Calculated properties

Sn₃Mg₂O₈ in C2/m, No. 12 | r2SCAN | volume: 12.4 Å³ per atom
SrCaAu2 in Amm2 | PBEsol | Poisson's ratio (Hill average): 0.316 | longitudinal speed of sound in a polycrystal: 3.030 km/s | transverse speed of sound in a polycrystal: 1.572 km/s | elastic Debye temperature: 175.7 K
RhAgCaH₆ in F4̄3m, No. 216 | PBEsol | static dielectric constant: 10.9
Ga3SbN3As in P3m1 | MACE-MPA-0 (machine-learned potential) | shear modulus (Hill average): 25.66 GPa | Young's modulus (Hill average): 68.52 GPa | elastic constant C11: 181.1 GPa | elastic constant C12: 78.31 GPa | elastic constant C13: 20.16 GPa | elastic constant C33: 88.31 GPa
PtZrBa₂O₆ in Fm3̄m, No. 225 | r2SCAN (remark: without LO-TO splitting) | highest zone-center phonon: 778 cm⁻¹
SnCdGe₂O₆ in R3, No. 146 | LDA | electron effective mass: 0.79 electron masses
Nb₂H in C2/m, No. 12 | rev-vdW-DF2 | volume: 12.8 Å³ per atom
SnCdNaKS₄ in I4̄, No. 82 | revPBE0+SOC (remark: without LO-TO splitting) | highest zone-center phonon: 355 cm⁻¹
InBaGe in Pnma, No. 62 | PBEsol | volume: 28.8 Å³ per atom
Ga₂O₃ in R3̄, No. 148 | LDA | calculated smallest direct gap: 3.008 eV; vs experiment: Ga2O3 (β, C2/m): smallest direct gap = 4.9 eV (ARPES)
CdRb₂F₂Cl₂ in I4/mmm, No. 139, under an applied pressure of 6 GPa | HSE06 | calculated band gap: 5.67 eV
ordered Ga₀.₇₅In₀.₂₅P₀.₇₅Sb₀.₂₅ in Amm2, No. 38 | MACE-MPA-0 (machine-learned potential) (remark: without LO-TO splitting) | highest zone-center phonon: 343 cm⁻¹